When AuCl (gold chloride) in I4₁/amd, #141 is calculated with r2SCAN, the hole mass in the heaviest direction is 1.92 mₑ, the holes' distance to the next band at their edge is 0.68 eV, the electrons' least distance to the next band, among the states near their edge is 0.18 eV and the holes' least distance to the next band, among the states near their edge is 0.59 eV.
We ran r2SCAN on CsZnAlF6 in Imma and found that its net magnetic moment is 0.00 μB per atom.
We ran strained cells' levels (r2SCAN, without spin-orbit coupling) on tetragonal AgI and found that its holes' deformation potential is 3.3 eV.
When Ca2PdH4 in I4/mmm is calculated with r2SCAN, the formation energy is -0.64 eV per atom.
We ran HSE06 on KTaSe₂ (potassium tantalum selenide) in P6₃/mmc, #194 and found that its volume is 22.4 Å³ per atom.
We ran r2SCAN, from the Fermi surface on intermetallic Th₃In in P4₁22, #91 and found that its mean plasma frequency is 2.22 eV.
When Y₂BeN₂S in R3̄m, #166 (temperature: 300) is calculated with Boltzmann equation in r2SCAN, the mean lattice thermal conductivity in r2SCAN at 300 K is 24.4 W/(m K), the lattice thermal conductivity in its worst direction at 300 K by the Boltzmann equation in r2SCAN is 22.03 W/(m K), the ratio of the best direction's lattice thermal conductivity to the worst's at 300 K by the Boltzmann equation in r2SCAN is 1.16, the mean width of the phonons, as a share of their frequency, at 300 K by the Boltzmann equation in r2SCAN is 0.8 % and the share of the lattice thermal conductivity that is tunnelling between modes at 300 K by the Boltzmann equation in r2SCAN is 1 %.
We ran r2SCAN on PbSi₂O₆ in C2, #5 and found that its mean electron effective mass is 0.76 electron masses.
We ran r2SCAN on intermetallic Co₂NiBe₃ in Cmcm, #63 and found that its net magnetic moment is 0.00 μB per atom.
We ran HSE06 on Be₂AlTe₂Cl₃ in C2, #5 and found that its theoretical least direct gap is 4.45 eV.
We ran r2SCAN+rVV10 on HgAlS₂ (mercury aluminum sulfide) in C2/m, #12 (remark: without LO-TO splitting) and found that its highest zone-center phonon frequency is 512 cm⁻¹.
We ran r2SCAN+rVV10, from the optical spectrum on intermetallic Li₂PbBi in Fm3̄m, #225 and found that its plasma energy of the free electrons is 8.64 eV.
When LiSc₂O₃ (lithium scandium oxide) in I4₁/amd, #141 is calculated with r2SCAN, the ratio of the second-greatest to the greatest of the three principal plasma energies is 1, the mean ε2 of the transitions between bands from 800 to 2500 nm is 7.2, the mean absorption of a small sphere in water from 700 to 1350 nm is 32.2 μm² per μm³ and the mean absorption of a small sphere in water from 400 to 700 nm is 31.9 μm² per μm³.
When La2ZnAl3 in R-3m is calculated with r2SCAN+rVV10, the density is 5.41 g/cm³, the energy above competing phases is 2 meV/atom, the cohesive energy is 4.07 eV/atom and the states at Fermi level is 0.46 per eV per atom.
We ran r2SCAN+rVV10 on PbBi₂Se₄ (lead bismuth selenide) in R3m, #160 and found that its formation energy is -0.46 eV per atom.
We ran r2SCAN on GdThIr2H4 in Amm2 and found that its theoretical band gap is 0.00 eV.